Relaxed structures from a DFT study of Al on Si's site next to vanadium (V, which isn't a vacancy) on Si's site in SiC (P63mc)

They can include metastable forms and reference structures, such as a clean host or a free molecule. Learned potentials proposed many of the starting structures, and made any amorphous part.

A periodic cell (AlC200Si198V, charge -1, net moment 1 μB), relaxed in DD-r2SCAN (15.1% exact exchange):
400
Lattice="15.3472 0 0 -7.6736 13.291 0 0 0 20.0951" pbc="T T T"
Si 3.07 0 -0.001
Si 6.139 0 -0.001
Si 9.208 0 -0.001
Si -1.535 2.657 0.008
Si 4.604 2.658 -0.001
Si 7.673 2.658 -0.001
Si 0.001 5.316 0.001
Si 3.07 5.315 0
Si 6.139 5.315 0
Si 9.207 5.315 0
Si 12.276 5.316 0.001
Si -1.535 7.973 0.001
Si 1.535 7.973 0
Si 4.604 7.973 0
Si 7.673 7.973 0
Si 10.742 7.973 0
Si -3.07 10.632 0
Si 0 10.632 0
Si 6.139 10.631 -0.001
C 3.071 -0.001 1.879
C 6.139 -0.001 1.882
C 9.206 -0.001 1.879
C 1.541 2.659 1.874
C 4.605 2.658 1.882
C 7.672 2.658 1.882
C 10.736 2.659 1.874
C 13.812 2.655 1.902
C 0.002 5.317 1.881
C 3.07 5.315 1.883
C 6.139 5.315 1.883
C 9.208 5.315 1.883
C 12.275 5.317 1.881
C -1.535 7.973 1.884
C 1.535 7.973 1.881
C 4.604 7.972 1.883
C 7.673 7.972 1.883
C 10.742 7.973 1.881
C -3.07 10.631 1.882
C 0 10.631 1.882
C 3.068 10.626 1.877
C 6.139 10.629 1.881
C 9.209 10.626 1.877
C 4.602 13.28 1.873
C 7.676 13.28 1.873
Si 0.018 1.757 2.506
Si 3.071 1.771 2.513
Si 6.139 1.771 2.513
Si 9.206 1.771 2.513
Si 12.26 1.757 2.506
Si -1.535 4.442 2.519
Si 1.534 4.428 2.514
Si 4.604 4.429 2.513
Si 7.673 4.429 2.513
Si 10.743 4.428 2.514
Si -3.072 7.089 2.516
Si 0.002 7.089 2.516
Si 3.069 7.087 2.514
Si 6.139 7.087 2.513
Si 9.208 7.087 2.514
Si -4.605 9.744 2.512
Si -1.535 9.746 2.513
Si 1.535 9.744 2.512
Si 4.604 9.745 2.513
Si 7.673 9.745 2.513
Si -6.135 12.397 2.509
Si -3.069 12.404 2.512
Si -0.001 12.404 2.512
Si 3.065 12.397 2.509
Si 6.139 12.402 2.516
C 0.079 1.709 4.365
C 12.198 1.709 4.365
C 3.082 1.771 4.402
C 6.139 1.771 4.402
C 9.195 1.771 4.402
C 1.535 4.429 4.403
C 4.605 4.43 4.403
C 7.672 4.43 4.403
C 10.742 4.429 4.403
C -1.535 4.532 4.389
C -3.079 7.105 4.403
C 0.009 7.105 4.403
C 3.07 7.088 4.403
C 6.139 7.087 4.403
C 9.207 7.088 4.403
C -4.602 9.744 4.399
C -1.535 9.748 4.401
C 1.532 9.744 4.399
C 4.603 9.742 4.402
C 7.674 9.742 4.402
C -6.12 12.38 4.386
C -3.066 12.403 4.399
C -0.004 12.403 4.399
C 3.05 12.38 4.386
C 6.139 12.396 4.401
V 13.812 2.65 4.995
Si 1.542 2.652 5.028
Si 4.607 2.657 5.026
Si 7.67 2.657 5.026
Si 10.736 2.652 5.028
Si -3.079 5.336 5.032
Si 0.009 5.336 5.032
Si 3.07 5.315 5.025
Si 6.139 5.316 5.025
Si 9.208 5.315 5.025
Si -4.608 7.98 5.026
Si -1.535 7.978 5.024
Si 1.538 7.98 5.026
Si 4.604 7.974 5.025
Si 7.673 7.974 5.025
Si -6.134 10.625 5.025
Si -3.07 10.633 5.022
Si -0.001 10.633 5.022
Si 3.064 10.625 5.025
Si 6.139 10.631 5.027
Si -7.65 13.261 5.034
Si -4.602 13.285 5.022
Si -1.535 13.29 5.023
Si 1.532 13.285 5.022
Si 4.58 13.261 5.034
C 3.086 0.001 6.906
C 6.139 0.001 6.907
C 9.191 0.001 6.906
C 1.538 2.659 6.909
C 4.607 2.66 6.909
C 7.671 2.66 6.909
C 10.739 2.659 6.909
C -1.535 2.782 6.91
C -3.084 5.342 6.914
C 0.014 5.342 6.914
C 3.071 5.318 6.91
C 6.139 5.317 6.909
C 9.206 5.318 6.91
C -4.608 7.979 6.91
C -1.535 7.98 6.908
C 1.538 7.979 6.91
C 4.605 7.974 6.909
C 7.673 7.974 6.909
C -6.132 10.619 6.908
C -3.068 10.633 6.906
C -0.002 10.633 6.906
C 3.062 10.619 6.908
C 6.139 10.634 6.908
C -7.6 13.248 6.878
C 4.53 13.248 6.878
Si 1.534 0.873 7.526
Si 4.607 0.885 7.534
Si 7.67 0.885 7.534
Si 10.743 0.873 7.526
Al 13.812 0.888 7.522
Si 3.068 3.543 7.536
Si 6.139 3.545 7.537
Si 9.209 3.543 7.536
Si 0.004 3.566 7.535
Si 12.273 3.566 7.535
Si -1.535 6.208 7.536
Si 1.539 6.213 7.54
Si 4.605 6.204 7.536
Si 7.672 6.204 7.536
Si 10.738 6.213 7.54
Si -3.071 8.863 7.535
Si 0.001 8.863 7.535
Si 3.068 8.861 7.537
Si 6.139 8.867 7.535
Si 9.209 8.861 7.537
Si -4.605 11.52 7.532
Si -1.535 11.52 7.534
Si 1.535 11.52 7.532
Si 4.593 11.527 7.528
Si 7.685 11.527 7.528
C 1.535 0.887 9.425
C 4.605 0.887 9.427
C 7.673 0.887 9.427
C 10.742 0.887 9.425
C 3.071 3.547 9.428
C 6.139 3.546 9.428
C 9.206 3.547 9.428
C 0.005 3.553 9.433
C 12.272 3.553 9.433
C -1.535 6.206 9.429
C 1.538 6.208 9.431
C 4.605 6.205 9.428
C 7.672 6.205 9.428
C 10.74 6.208 9.431
C -3.07 8.863 9.427
C 0 8.863 9.427
C 3.07 8.863 9.429
C 6.139 8.863 9.427
C 9.207 8.863 9.429
C -4.604 11.521 9.426
C -1.535 11.52 9.426
C 1.534 11.521 9.426
C 4.603 11.523 9.426
C 7.674 11.523 9.426
C 13.812 0.895 9.506
Si 3.064 0.003 10.044
Si 6.139 0.002 10.045
Si 9.213 0.003 10.044
Si 1.532 2.658 10.043
Si 4.603 2.659 10.046
Si 7.674 2.659 10.046
Si 10.745 2.658 10.043
Si 13.812 2.653 10.05
Si -3.071 5.318 10.048
Si 0.001 5.318 10.048
Si 3.07 5.318 10.047
Si 6.139 5.318 10.046
Si 9.208 5.318 10.047
Si -4.606 7.978 10.048
Si -1.535 7.976 10.046
Si 1.536 7.978 10.048
Si 4.605 7.978 10.046
Si 7.672 7.978 10.046
Si -6.143 10.639 10.045
Si -3.071 10.636 10.045
Si 0.001 10.636 10.045
Si 3.073 10.639 10.045
Si 6.139 10.641 10.04
Si 12.289 0.011 10.051
Si 15.335 0.011 10.051
C 3.07 0.001 11.932
C 6.139 0.001 11.932
C 9.207 0.001 11.932
C -1.535 2.671 11.944
C 1.535 2.659 11.933
C 4.604 2.659 11.932
C 7.673 2.659 11.932
C 10.742 2.659 11.933
C -3.07 5.321 11.936
C 0 5.321 11.936
C 3.069 5.318 11.933
C 6.139 5.318 11.932
C 9.208 5.318 11.933
C -4.604 7.977 11.933
C -1.535 7.977 11.933
C 1.534 7.977 11.933
C 4.604 7.976 11.932
C 7.673 7.976 11.932
C -6.138 10.635 11.933
C -3.07 10.635 11.931
C 0 10.635 11.931
C 3.068 10.635 11.933
C 6.139 10.635 11.931
C -7.667 13.289 11.944
C 4.597 13.289 11.944
Si -0.003 1.774 12.56
Si 3.068 1.773 12.558
Si 6.139 1.773 12.558
Si 9.21 1.773 12.558
Si 12.28 1.774 12.56
Si -1.535 4.434 12.565
Si 1.533 4.431 12.559
Si 4.604 4.431 12.559
Si 7.674 4.431 12.559
Si 10.744 4.431 12.559
Si -3.07 7.091 12.56
Si 0 7.091 12.56
Si 3.069 7.09 12.559
Si 6.139 7.09 12.558
Si 9.208 7.09 12.559
Si -4.605 9.749 12.559
Si -1.535 9.749 12.558
Si 1.535 9.749 12.559
Si 4.604 9.75 12.557
Si 7.673 9.75 12.557
Si -6.139 12.407 12.563
Si -3.07 12.407 12.558
Si 0 12.407 12.558
Si 3.069 12.407 12.563
Si 6.139 12.409 12.559
C 6.139 1.773 14.45
C 4.604 4.431 14.45
C 7.673 4.431 14.45
C 6.139 7.089 14.45
C 4.604 9.748 14.45
C 7.674 9.748 14.45
C -3.069 12.406 14.45
C -0.001 12.406 14.45
C 0 1.774 14.453
C 3.069 1.773 14.451
C 9.208 1.773 14.451
C 12.277 1.774 14.453
C -1.535 4.435 14.456
C 1.534 4.432 14.451
C 10.743 4.432 14.451
C -3.07 7.09 14.452
C 0 7.09 14.452
C 3.069 7.09 14.45
C 9.208 7.09 14.45
C -4.604 9.748 14.45
C -1.535 9.748 14.45
C 1.534 9.748 14.45
C -6.137 12.405 14.454
C 3.067 12.405 14.454
C 6.139 12.405 14.453
Si 0 0.001 15.07
Si 3.07 0 15.071
Si 6.139 0 15.07
Si 9.208 0 15.071
Si 12.277 0.001 15.07
Si -1.535 2.66 15.071
Si 1.534 2.659 15.071
Si 4.604 2.658 15.069
Si 7.674 2.658 15.069
Si 10.743 2.659 15.071
Si -3.07 5.318 15.072
Si 0 5.318 15.072
Si 3.069 5.317 15.07
Si 6.139 5.317 15.07
Si 9.208 5.317 15.07
Si -4.604 7.976 15.07
Si -1.535 7.976 15.071
Si 1.534 7.976 15.07
Si 4.604 7.976 15.069
Si 7.673 7.976 15.069
Si -6.139 10.633 15.071
Si -3.07 10.634 15.07
Si 0 10.634 15.07
Si 3.069 10.633 15.071
Si 6.139 10.634 15.069
C 0 0 16.956
C 3.07 0 16.955
C 6.139 0 16.954
C 9.207 0 16.955
C 12.277 0 16.956
C -1.535 2.659 16.956
C 1.535 2.659 16.956
C 4.604 2.658 16.954
C 7.673 2.658 16.954
C 10.743 2.659 16.956
C -3.07 5.317 16.957
C 0 5.317 16.957
C 3.069 5.317 16.954
C 6.139 5.316 16.954
C 9.208 5.317 16.954
C -4.604 7.974 16.955
C -1.535 7.975 16.956
C 1.534 7.974 16.955
C 4.604 7.974 16.954
C 7.673 7.974 16.954
C -6.139 10.632 16.955
C -3.07 10.633 16.955
C 0 10.633 16.955
C 3.069 10.632 16.955
C 6.139 10.632 16.953
Si 1.535 0.886 17.583
Si 4.604 0.886 17.583
Si 7.673 0.886 17.583
Si 10.743 0.886 17.583
Si 13.812 0.886 17.585
Si -0.001 3.544 17.585
Si 3.07 3.545 17.582
Si 6.139 3.544 17.583
Si 9.207 3.545 17.582
Si 12.278 3.544 17.585
Si -1.535 6.202 17.585
Si 1.535 6.202 17.584
Si 4.604 6.202 17.583
Si 7.673 6.202 17.583
Si 10.742 6.202 17.584
Si -3.07 8.86 17.584
Si 0 8.86 17.584
Si 3.069 8.86 17.583
Si 6.139 8.86 17.583
Si 9.208 8.86 17.583
Si -4.605 11.519 17.583
Si -1.535 11.519 17.583
Si 1.535 11.519 17.583
Si 4.604 11.518 17.582
Si 7.673 11.518 17.582
C 1.535 0.885 19.471
C 4.604 0.886 19.472
C 7.673 0.886 19.472
C 10.742 0.885 19.471
C 13.812 0.885 19.475
C -0.001 3.543 19.476
C 3.071 3.545 19.47
C 6.139 3.544 19.472
C 9.206 3.545 19.47
C 12.278 3.543 19.476
C -1.535 6.202 19.474
C 1.535 6.201 19.473
C 4.604 6.201 19.473
C 7.673 6.201 19.473
C 10.742 6.201 19.473
C -3.07 8.86 19.473
C 0 8.86 19.473
C 3.069 8.858 19.471
C 6.139 8.858 19.472
C 9.208 8.858 19.471
C -4.604 11.518 19.472
C -1.535 11.518 19.473
C 1.534 11.518 19.472
C 4.604 11.515 19.469
C 7.673 11.515 19.469
Si 1.537 2.658 20.092
Si 10.74 2.658 20.092
Si 3.07 10.63 20.092
Si 9.208 10.63 20.092
Si 4.604 13.286 20.092
Si 7.674 13.286 20.092

A periodic cell (AlC200Si198V, charge -2, net moment 2 μB), relaxed in DD-r2SCAN (15.1% exact exchange):
400
Lattice="15.3472 0 0 -7.6736 13.291 0 0 0 20.0951" pbc="T T T"
Si 3.068 0.001 0.002
Si 6.138 0.001 0.002
Si 9.208 0.001 0.002
Si -1.535 2.657 0.024
Si 1.537 2.66 0.001
Si 4.604 2.66 0.001
Si 7.673 2.66 0.001
Si 10.74 2.66 0.001
Si 0.003 5.317 0
Si 3.069 5.316 0.001
Si 6.138 5.317 0.001
Si 9.207 5.316 0.001
Si 12.274 5.317 0
Si -1.535 7.973 0.003
Si 1.536 7.973 0
Si 4.604 7.974 0.001
Si 7.673 7.974 0.001
Si 10.741 7.973 0
Si -3.071 10.632 0.002
Si 0 10.632 0.002
Si 3.07 10.631 -0.001
Si 6.138 10.632 0.001
Si 9.206 10.631 -0.001
Si 4.604 13.287 0.001
Si 7.673 13.287 0.001
C 3.071 0 1.881
C 6.138 0 1.882
C 9.206 0 1.881
C -1.535 2.657 1.913
C 1.544 2.661 1.87
C 4.606 2.659 1.881
C 7.671 2.659 1.881
C 10.733 2.661 1.87
C 0.008 5.322 1.869
C 3.07 5.317 1.882
C 6.138 5.317 1.883
C 9.206 5.317 1.882
C 12.268 5.322 1.869
C -1.535 7.974 1.884
C 1.536 7.975 1.88
C 4.604 7.973 1.882
C 7.673 7.973 1.882
C 10.74 7.975 1.88
C -3.07 10.632 1.882
C -0.001 10.632 1.882
C 3.068 10.627 1.876
C 6.138 10.63 1.881
C 9.208 10.627 1.876
C 4.601 13.279 1.869
C 7.675 13.279 1.869
Si 0.024 1.755 2.525
Si 3.07 1.774 2.518
Si 6.138 1.774 2.515
Si 9.206 1.774 2.518
Si 12.253 1.755 2.525
Si 1.531 4.428 2.514
Si 4.603 4.43 2.514
Si 7.673 4.43 2.514
Si 10.745 4.428 2.514
Si -1.535 4.458 2.521
Si -3.073 7.088 2.517
Si 0.003 7.088 2.517
Si 3.069 7.088 2.514
Si 6.138 7.089 2.514
Si 9.208 7.088 2.514
Si -4.606 9.745 2.513
Si -1.535 9.745 2.514
Si 1.536 9.745 2.513
Si 4.604 9.747 2.514
Si 7.673 9.747 2.514
Si -6.138 12.399 2.513
Si -3.071 12.405 2.514
Si 0 12.405 2.514
Si 3.067 12.399 2.513
Si 6.138 12.407 2.517
C -1.535 4.591 4.349
C 0.135 1.689 4.353
C 12.142 1.689 4.353
C 3.099 1.773 4.403
C 6.138 1.772 4.402
C 9.177 1.773 4.403
C 1.535 4.431 4.401
C 4.606 4.432 4.403
C 7.671 4.432 4.403
C 10.741 4.431 4.401
C -3.086 7.115 4.402
C 0.015 7.115 4.402
C 3.071 7.089 4.403
C 6.138 7.088 4.403
C 9.205 7.089 4.403
C -4.602 9.744 4.4
C -1.535 9.749 4.401
C 1.532 9.744 4.4
C 4.603 9.743 4.402
C 7.674 9.743 4.402
C -6.115 12.371 4.388
C -3.065 12.403 4.4
C -0.006 12.403 4.4
C 3.044 12.371 4.388
C 6.138 12.402 4.4
Si 6.138 0 5.023
Si 1.544 2.643 5.021
Si 10.733 2.643 5.022
V -1.535 2.666 4.974
Si 4.611 2.657 5.026
Si 7.666 2.657 5.026
Si -3.067 5.336 5.022
Si -0.003 5.336 5.022
Si 3.065 5.314 5.024
Si 6.138 5.317 5.024
Si 9.212 5.314 5.024
Si -4.608 7.982 5.025
Si -1.535 7.976 5.021
Si 1.538 7.982 5.025
Si 4.604 7.976 5.025
Si 7.673 7.976 5.025
Si -6.132 10.626 5.024
Si -3.07 10.632 5.021
Si -0.001 10.632 5.021
Si 3.062 10.626 5.024
Si 6.138 10.64 5.025
Si -7.644 13.276 5.026
Si -4.603 13.288 5.021
Si 1.532 13.288 5.021
Si 4.574 13.275 5.026
C 3.086 0.001 6.907
C 6.138 0.001 6.908
C 9.191 0.001 6.907
C 1.537 2.66 6.911
C 4.607 2.661 6.911
C 7.669 2.661 6.911
C 10.739 2.66 6.911
C -3.083 5.339 6.911
C 0.013 5.339 6.911
C 3.071 5.318 6.91
C 6.138 5.318 6.909
C 9.206 5.318 6.91
C -1.535 7.979 6.907
C 1.538 7.978 6.91
C 4.604 7.974 6.909
C 7.672 7.974 6.909
C 10.739 7.978 6.911
C -3.068 10.633 6.907
C -0.002 10.633 6.907
C 3.061 10.616 6.909
C 6.138 10.633 6.909
C 9.216 10.616 6.909
C -7.599 13.245 6.878
C 4.529 13.245 6.878
C -1.535 2.754 6.976
Si 1.529 0.876 7.522
Si 4.605 0.886 7.532
Si 7.671 0.886 7.532
Si 10.748 0.876 7.522
Al 13.812 0.894 7.533
Si 3.062 3.541 7.534
Si 6.138 3.545 7.537
Si 9.215 3.541 7.534
Si -0.017 3.553 7.535
Si 12.294 3.553 7.535
Si -1.535 6.2 7.531
Si 1.533 6.208 7.535
Si 4.603 6.203 7.534
Si 7.674 6.203 7.534
Si 10.743 6.208 7.535
Si -3.071 8.861 7.532
Si 0 8.861 7.532
Si 3.067 8.86 7.536
Si 6.138 8.868 7.533
Si 9.21 8.86 7.536
Si -4.606 11.52 7.53
Si -1.535 11.52 7.532
Si 1.535 11.52 7.53
Si 4.592 11.53 7.525
Si 7.685 11.53 7.525
C 1.533 0.887 9.427
C 4.604 0.887 9.427
C 7.672 0.887 9.427
C 10.743 0.887 9.427
C 3.072 3.546 9.429
C 6.138 3.546 9.429
C 9.205 3.546 9.429
C 0.011 3.554 9.443
C 12.266 3.554 9.443
C -1.535 6.204 9.429
C 1.537 6.207 9.43
C 4.604 6.204 9.428
C 7.672 6.204 9.428
C 10.74 6.207 9.43
C -3.07 8.862 9.427
C 0 8.862 9.427
C 3.069 8.862 9.429
C 6.138 8.862 9.427
C 9.207 8.862 9.429
C -4.604 11.52 9.426
C -1.535 11.52 9.426
C 1.534 11.52 9.426
C 4.602 11.52 9.427
C 7.675 11.52 9.427
C 13.812 0.881 9.523
Si 3.062 0.004 10.042
Si 6.138 0.002 10.044
Si 9.214 0.004 10.042
Si 13.812 2.65 10.042
Si 1.531 2.659 10.043
Si 4.602 2.659 10.044
Si 7.675 2.659 10.044
Si 10.746 2.659 10.043
Si 0.001 5.314 10.048
Si 3.068 5.317 10.044
Si 6.138 5.318 10.045
Si 9.209 5.317 10.044
Si 12.275 5.314 10.048
Si -4.606 7.976 10.045
Si -1.535 7.973 10.044
Si 1.536 7.976 10.045
Si 4.604 7.977 10.044
Si 7.672 7.977 10.044
Si -3.072 10.635 10.043
Si 0.001 10.635 10.043
Si 3.073 10.638 10.043
Si 6.138 10.641 10.038
Si 9.203 10.638 10.043
Si 12.29 0.008 10.054
Si 15.334 0.008 10.054
C 3.07 0 11.933
C 6.138 0 11.932
C 9.206 0 11.933
C -1.535 2.67 11.945
C 1.536 2.658 11.936
C 4.604 2.659 11.933
C 7.673 2.659 11.933
C 10.741 2.658 11.936
C -3.07 5.322 11.938
C 0 5.322 11.938
C 3.069 5.318 11.933
C 6.138 5.318 11.932
C 9.208 5.318 11.933
C -4.604 7.977 11.933
C -1.535 7.977 11.933
C 1.534 7.977 11.933
C 4.604 7.976 11.932
C 7.673 7.976 11.932
C -6.138 10.634 11.933
C -3.07 10.634 11.931
C -0.001 10.634 11.931
C 3.067 10.634 11.933
C 6.138 10.635 11.931
C -7.664 13.287 11.949
C 4.594 13.287 11.949
Si -0.003 1.773 12.56
Si 3.067 1.772 12.559
Si 6.138 1.773 12.557
Si 9.21 1.772 12.559
Si 12.28 1.773 12.56
Si -1.535 4.432 12.564
Si 1.532 4.43 12.558
Si 4.603 4.431 12.557
Si 7.674 4.431 12.557
Si 10.744 4.43 12.558
Si -3.07 7.09 12.56
Si -0.001 7.09 12.56
Si 3.069 7.09 12.557
Si 6.138 7.09 12.557
Si 9.208 7.09 12.557
Si -4.605 9.748 12.558
Si -1.535 9.748 12.557
Si 1.535 9.748 12.558
Si 4.604 9.75 12.556
Si 7.673 9.75 12.556
Si -6.138 12.406 12.564
Si -3.071 12.407 12.557
Si 0 12.407 12.557
Si 3.068 12.406 12.564
Si 6.138 12.409 12.56
C 6.138 1.772 14.45
C 4.604 4.431 14.449
C 7.673 4.431 14.449
C 3.069 7.09 14.449
C 6.138 7.089 14.449
C 9.208 7.09 14.449
C -4.604 9.748 14.45
C -1.535 9.748 14.45
C 1.533 9.748 14.45
C 4.603 9.748 14.449
C 7.674 9.748 14.449
C 0 1.773 14.455
C 3.069 1.772 14.452
C 9.207 1.772 14.452
C 12.277 1.773 14.455
C -1.535 4.434 14.457
C 1.534 4.431 14.452
C 10.742 4.431 14.452
C -3.07 7.091 14.452
C -0.001 7.091 14.452
C -6.136 12.404 14.456
C -3.069 12.405 14.45
C -0.001 12.405 14.45
C 3.065 12.404 14.456
C 6.138 12.405 14.454
Si 0 0.001 15.072
Si 3.07 0 15.072
Si 6.138 0 15.07
Si 9.207 0 15.072
Si 12.277 0.001 15.072
Si -1.535 2.66 15.072
Si 1.533 2.659 15.072
Si 4.603 2.658 15.07
Si 7.673 2.658 15.07
Si 10.743 2.659 15.072
Si -3.07 5.317 15.073
Si -0.001 5.317 15.073
Si 3.068 5.317 15.069
Si 6.138 5.317 15.069
Si 9.208 5.317 15.069
Si -4.604 7.976 15.07
Si -1.535 7.976 15.071
Si 1.534 7.976 15.07
Si 4.603 7.976 15.069
Si 7.673 7.976 15.069
Si -6.138 10.633 15.071
Si -3.07 10.634 15.07
Si -0.001 10.634 15.07
Si 3.068 10.633 15.071
Si 6.138 10.634 15.069
C -0.001 0 16.956
C 3.07 0 16.956
C 6.138 0 16.954
C 9.207 0 16.956
C 12.277 0 16.956
C -1.535 2.659 16.956
C 1.534 2.659 16.956
C 4.604 2.659 16.953
C 7.672 2.659 16.953
C 10.742 2.659 16.956
C -3.071 5.317 16.957
C 0 5.317 16.957
C 3.07 5.317 16.952
C 6.138 5.317 16.953
C 9.207 5.317 16.952
C -4.605 7.975 16.953
C -1.535 7.975 16.955
C 1.534 7.975 16.953
C 4.604 7.975 16.953
C 7.673 7.975 16.953
C -6.139 10.632 16.954
C -3.07 10.633 16.955
C -0.001 10.633 16.955
C 3.068 10.632 16.954
C 6.138 10.632 16.953
Si 1.534 0.886 17.585
Si 4.604 0.887 17.585
Si 7.673 0.887 17.585
Si 10.742 0.886 17.585
Si 13.812 0.888 17.588
Si -0.002 3.543 17.589
Si 3.069 3.545 17.583
Si 6.138 3.545 17.583
Si 9.207 3.545 17.583
Si 12.279 3.543 17.589
Si -1.535 6.203 17.585
Si 1.535 6.203 17.583
Si 4.604 6.203 17.583
Si 7.673 6.203 17.583
Si 10.741 6.203 17.583
Si -3.07 8.861 17.585
Si 0 8.861 17.585
Si 3.069 8.86 17.583
Si 6.138 8.861 17.583
Si 9.207 8.86 17.583
Si -4.605 11.519 17.585
Si -1.535 11.519 17.585
Si 1.534 11.519 17.585
Si 4.604 11.518 17.583
Si 7.673 11.518 17.583
C 1.535 0.886 19.471
C 4.604 0.887 19.472
C 7.672 0.887 19.472
C 10.742 0.886 19.471
C 13.812 0.887 19.476
C -0.002 3.543 19.476
C 3.072 3.546 19.468
C 6.138 3.545 19.471
C 9.205 3.546 19.468
C 12.278 3.543 19.476
C -1.535 6.203 19.471
C 1.537 6.203 19.468
C 4.604 6.202 19.472
C 7.672 6.202 19.472
C 10.739 6.203 19.468
C -3.07 8.86 19.473
C 0 8.86 19.473
C 3.07 8.859 19.47
C 6.138 8.859 19.471
C 9.207 8.859 19.47
C -4.605 11.519 19.472
C -1.535 11.519 19.473
C 1.534 11.519 19.472
C 4.604 11.515 19.468
C 7.673 11.515 19.468
